First-principles data

compound, space group, case, functional, remark, result
NbB₂ (niobium boride), P6/mmm, "H bound to the B vacancy, H adjacent to 1 B", r²SCAN+rVV10 on rescaled r²SCAN geometries, "not checked against measurements; the real crystal is probably full of vacancies, unlike this ideal one", "binding energy of interstitial H to the vacancy (positive if they attract, without zero-point energy) 1.55 eV; binding energy of interstitial H to the vacancy (positive if they attract, with zero-point energy from r2SCAN) 1.57 eV"
"ZrO₂ + 6.25 at.% Er (cation basis), orthorhombic Pbca, antipolar, with 1.56% of O sites empty to balance the dopant charge", -, "Zr₃₀Er₂O₆₃ SQS supercell, one configuration, matched to the polar phase's (001) plane at +2% biaxial strain, own lowest-energy orientation", PBEsol, not checked against measurements, shortest edge of the pseudocubic cell 4.960 Å; middle edge of the pseudocubic cell 5.166 Å; longest edge of the pseudocubic cell 5.370 Å
"indium zinc oxide (amorphous, 1 In per 3 Zn)", -, "Zn atom (bonded to 4 O; 3.23 Å from the defect) at interstitial H (charge -1; as a hydroxyl; nearest metals Zn at 2.4 Å, Zn at 2.9 Å, In at 2.9 Å, Zn at 2.9 Å and In at 3.0 Å)", HSE06 on r²SCAN geometries, "such values missed their lab check; a learned potential made the glass; it may ionize in a larger cell; metals trap two of the electrons, and in HSE06 such forms are almost never as stable as charge +1; includes a lasting rearrangement of the glass", quadrupole coupling C_Q of ⁶⁷Zn 26.4 MHz
4H-CSi, P6₃mc, "Si vacancy paired with a Ti substitutional on Si (VSi–TiSi), Si h site and Si k site, spin polarization 2 μB at q=0, 3 μB at q=-1, metastable atomic arrangement at q=0", r2SCAN, the same atoms are lower as another defect; may be a broken-symmetry spin state; the spin is unsure; the pair isn't bound at some charges; such values missed their lab check, "relaxation energy (charge 0, from the geometry of charge -1) 0.22 eV; Huang Rhys factor (charge 0, from the geometry of charge -1) 2.9; effective phonon energy (charge 0, along the 0/-1 configuration coordinate) 60 meV; relaxation energy (charge -1, from the geometry of charge 0) 0.22 eV; Huang Rhys factor (charge -1, from the geometry of charge 0) 2.9; effective phonon energy (charge -1, along the 0/-1 configuration coordinate) 61 meV"
the first intermediate in the aqueous cleavage of the Si-N bond of Si(NH2)(OH)2-NHSiH3 (a cluster model of silicon nitride) by HF2⁻ with NH4⁺, -, "3 further explicit waters, etchant at 1 mol/L, its parts already together, associative path; at this point: adduct", ωB97M-V/SMD//B3LYP-D4, -, Si-N Wiberg bond order (bond to the leaving group) 0.76; intrinsic atomic orbital charge on the central Si 1.84 e; intrinsic atomic orbital charge on the leaving N -1.19 e; Si-F Wiberg bond order (new bond) 0.48
gas-phase protolysis Pt(CH3)2(cod) + (CH3)2NNH2 → Pt(CH3N(CH3)NH)(CH3)(cod) + CH4, -, "cod: 1,5-cyclooctadiene", ωB97X-D3(BJ), -, reaction entropy at 298 K and 1 bar -44.7 J/(mol K); zero-point contribution to the reaction enthalpy -4.8 kJ/mol
ferroelectric orthorhombic HfO₂, -, "F substitutional on O paired with a C substitutional on O (FO–CO), charge +2, spin 1/2, on the O site with 3 Hf at a mean 2.10 Å and the O site with 3 Hf at a mean 2.10 Å, about C1 symmetry, nucleus: C with 1 O at 1.43 Å and 4 Hf at 2.17 to 2.85 Å, part of the defect and with the most spin", PBEsol on HSE06 geometries, the electron may be partly the host's own, isotropic ¹³C hyperfine coupling a 29.8 MHz; axial ¹³C hyperfine coupling b (A∥ = a + 2b) 51.9 MHz; net spin on the atom (in its Voronoi cell) 0.576 electrons
amorphous In-Ga-Zn-O (In:Ga:Zn = 1:4:1), -, "Ga atom (bonded to 4 O; 3.56 Å from the defect) at an O vacancy holding one H (charge -1; as H on metal; the missing O was bonded to 3 Ga and 1 Zn; nearest metals Ga at 1.5 Å, Ga at 1.8 Å, Zn at 2.2 Å, Ga at 2.4 Å and Zn at 3.4 Å)", HSE06 on r²SCAN geometries, "such values missed their lab check; a learned potential made the glass; it may ionize in a larger cell; metals trap two of the electrons, and in HSE06 such forms are almost never as stable as charge +1", quadrupole coupling C_Q of ⁷¹Ga -10.5 MHz
clean GaN(101̄0) surface, -, "surface N atom (bonded to H and 3 Ga; level with the adsorbate-free surface's top heavy atom) beside reacted hexafluoroacetylacetone (enol) (split into C5HF6O2 (on Ga and N) and H (on N)), at a coverage of 1.01/nm²", HSE06 ΔSCF on r²SCAN+rVV10 geometries, "its lab check passed, but had no case like this; other products may be lower", "core-level N 1s binding energy (from the vacuum level of the adsorbate-free surface, calibrated to one measured line) 403.07 eV; core-level N 1s binding-energy shift (relative to the substrate's own line) 1.28 eV"
P-4m2 phase of GaAlAs₂ with oxygen substituted for 1.56% of its arsenic atoms (3.4×10²⁰ dopants per cm³), -, "ordered alloy, periodic array of neutral dopants, at the undoped r2SCAN lattice, site symmetry mm2, no spin-orbit coupling", LAK on r²SCAN geometries, "not checked against measurements; another form is close in energy, and other methods may prefer it", shift of the valence band edge on doping (aligned at the host's cores) -0.029 eV; spectral weight kept by the valence band edge 94 %; share of the valence band edge on O 0.4 %; spin splitting of the valence band edge (minority minus majority) 0.006 eV; shift of the conduction band edge on doping (aligned at the host's cores) 0.063 eV; spectral weight kept by the conduction band edge 80 %
the gas-phase ligand exchange Hf(N(CH3)2)3Cp + BH3 → HfH(N(CH3)2)2Cp + BH2N(CH3)2, -, -, PW6B95-D3(BJ)//ωB97X-D3(BJ), not checked against measurements, reaction enthalpy at 298 K -85.1 kJ/mol
reaction Sc(acac)3* → Sc(CH3C(O)CHC(CH2)O)(acac)2* + H* on Al/Sc-terminated Al3Sc(111) precovered with 6.9 H per nm², -, "2.03 nm² cell, acac: acetylacetonate", harmonic transition-state theory on rev-vdW-DF2, "this method missed its lab check on clean surfaces' barriers; the search may have missed a lower arrangement of the layer; may be too fast, as any rise to the separated fragments isn't counted", log10 of the forward rate constant in s⁻¹ (200 °C) 2.5; log10 of the forward rate constant in s⁻¹ (300 °C) 4.0; log10 of the forward rate constant in s⁻¹ (400 °C) 5.1